DFT results

At the r2SCAN meta-GGA level, P replacing Si at the (114)[11̄0] STGB in C11b WSi₂ (substituting for Si 1.9 Å from the boundary plane, one solute atom per 0.82 nm²) (remark: not checked against measurements) shows a segregation energy from a substitutional site in bulk WSi2 (negative if bound) of -0.54 eV.